Simulation summary

rhombohedral B6As(10-11) with a cubic FeRh(110) overlayer was studied in r2SCAN+rVV10, where its minimum distance across the interface d_min equals 2.27 Å and its potential step due to the interface dipole equals -0.656 eV.
Within r2SCAN+rVV10, zircon-type TaBO4(110) with a cubic TiN(100) overlayer is found to have a minimum distance across the interface d_min of 2.03 Å and a potential step due to the interface dipole of -1.86 eV.
cubic CdS(100) with a trigonal TiSe2(0001) overlayer, lattice match 2 was studied in r2SCAN+rVV10, where its minimum distance across the interface d_min equals 2.90 Å and its potential step due to the interface dipole equals -0.268 eV.
Within r2SCAN+rVV10, tetragonal Ga2AsP(100) [zincblende (110)] with a cubic YPt3(110) overlayer is found to have a minimum distance across the interface d_min of 2.22 Å and a potential step due to the interface dipole of 0.512 eV.
rhombohedral CuGaO2(01-12) with a hexagonal Ti(10-10) overlayer was studied in r2SCAN+rVV10, where its minimum distance across the interface d_min equals 1.82 Å and its potential step due to the interface dipole equals -0.768 eV.
Within r2SCAN+rVV10, monoclinic Al2O3(100) with an α-Ta(110) overlayer, lattice match 2 is found to have a minimum distance across the interface d_min of 2.23 Å and a potential step due to the interface dipole of 1.70 eV.
cubic LaN(100) with an A15 Nb3Te(100) overlayer was studied in r2SCAN+rVV10, where its minimum distance across the interface d_min equals 1.97 Å and its potential step due to the interface dipole equals 1.41 eV.
Pm-3m ZrRu(111) on P4/nmm Bi2OS2(001) was studied in r2SCAN+rVV10, where its minimum distance across the interface d_min equals 2.33 Å and its potential step due to the interface dipole equals -1.53 eV.
Within r2SCAN+rVV10, vacancy-ordered double perovskite Cs2ZrCl6(100) with a cubic FeNi3(100) overlayer is found to have a minimum distance across the interface d_min of 2.39 Å and a potential step due to the interface dipole of 1.58 eV.
Within r2SCAN+rVV10, SiC(100) [F-43m] with a monoclinic Co2Al9(001) overlayer is found to have a minimum distance across the interface d_min of 1.82 Å.
Within r2SCAN+rVV10, Fm-3m Ag(100) on Fm-3m KCl(100) is found to have a minimum distance across the interface d_min of 3.04 Å and a potential step due to the interface dipole of 1.19 eV.
rhombohedral RbLuSe2(11-20) with a fcc Ac(111) overlayer, lattice match 2 was studied in r2SCAN+rVV10, where its minimum distance across the interface d_min equals 3.18 Å and its potential step due to the interface dipole equals 0.629 eV.
R-3m PdCoO2(0001) on Pnna SnWO4(100), fit 2 was studied in r2SCAN+rVV10, where its minimum distance across the interface d_min equals 2.01 Å and its potential step due to the interface dipole equals -0.532 eV.
hexagonal ZnS(10-10) [4H polytype] with a rhombohedral Bi3Se4(0001) overlayer, lattice match 3 was studied in r2SCAN+rVV10, where its minimum distance across the interface d_min equals 2.63 Å and its potential step due to the interface dipole equals -0.647 eV.
Within r2SCAN+rVV10, rhombohedral InSe(0001) with an orthorhombic IrSi(011) overlayer is found to have a minimum distance across the interface d_min of 2.58 Å and a potential step due to the interface dipole of 0.484 eV.
cubic BeSe(110) with a B2 PrMg(100) overlayer was studied in r2SCAN+rVV10, where its minimum distance across the interface d_min equals 2.81 Å and its potential step due to the interface dipole equals -1.46 eV.
Within r2SCAN+rVV10, monoclinic Lu2SiO5(11-1) with a fcc Au(111) overlayer is found to have a minimum distance across the interface d_min of 2.25 Å and a potential step due to the interface dipole of 1.17 eV.
P63/mmc Ti2AlC(0001) on Fd-3m ZnFe2O4(111) was studied in r2SCAN+rVV10, where its minimum distance across the interface d_min equals 1.97 Å.
Within r2SCAN+rVV10, P3121 AlPO4(0001) on P3121 AlAsO4(0001) is found to have a minimum distance across the interface d_min of 1.74 Å.
Within r2SCAN+rVV10, orthorhombic PdP2O6(010) with a trigonal BaMg2Bi2(0001) overlayer is found to have a minimum distance across the interface d_min of 1.91 Å.
Pm-3m TiRu(110) on P-43m Cu3NbS4(110) was studied in r2SCAN+rVV10, where its minimum distance across the interface d_min equals 2.38 Å.
Within r2SCAN+rVV10, cubic SrTiO3(100) with a hexagonal AuSn(10-10) overlayer, lattice match 2 is found to have a minimum distance across the interface d_min of 2.11 Å and a potential step due to the interface dipole of 2.60 eV.
scheelite-type SrZnF4(001) with an anti-ThCr2Si2-type Gd2BiO2(001) overlayer was studied in r2SCAN+rVV10, where its minimum distance across the interface d_min equals 2.29 Å and its potential step due to the interface dipole equals -0.403 eV.
monoclinic Al2Ge2O7(11-1) with a fcc Pt(111) overlayer was studied in r2SCAN+rVV10, where its minimum distance across the interface d_min equals 2.11 Å and its potential step due to the interface dipole equals 0.332 eV.
Within r2SCAN+rVV10, delafossite CuCrO2(1-102) with a hexagonal Mg(10-11) overlayer is found to have a minimum distance across the interface d_min of 1.95 Å and a potential step due to the interface dipole of -0.147 eV.
Within r2SCAN+rVV10, rhombohedral RbHoSe2(10-14) with a L10 MnPt(110) overlayer, lattice match 2 is found to have a minimum distance across the interface d_min of 2.52 Å and a potential step due to the interface dipole of 1.30 eV.
cubic CaTe(100) with a cubic ZrN(100) overlayer was studied in r2SCAN+rVV10, where its minimum distance across the interface d_min equals 3.21 Å and its potential step due to the interface dipole equals -0.596 eV.
Within r2SCAN+rVV10, orthorhombic Zr3N4(100) with a cubic Sc3InN(111) overlayer is found to have a minimum distance across the interface d_min of 2.11 Å and a potential step due to the interface dipole of 0.359 eV.
Within r2SCAN+rVV10, cubic BN(110) with a cubic ScPt3(110) overlayer, lattice match 2 is found to have a minimum distance across the interface d_min of 2.10 Å and a potential step due to the interface dipole of -0.433 eV.
P-31m Ta2N(0001) on P63/m LaBr3(10-10) was studied in r2SCAN+rVV10, where its minimum distance across the interface d_min equals 2.44 Å and its potential step due to the interface dipole equals 0.0912 eV.
Within r2SCAN+rVV10, cubic Si(100) with a rhombohedral NdAlO3(01-12) overlayer, lattice match 3 is found to have a minimum distance across the interface d_min of 1.66 Å.
Within r2SCAN+rVV10, orthorhombic InS(100) with a fcc Rh(110) overlayer is found to have a minimum distance across the interface d_min of 2.30 Å and a potential step due to the interface dipole of -1.54 eV.